Crystal, Space group, Theory, Bulk modulus K [GPa]
tetragonal YZrZn2, #123, r²SCAN, 83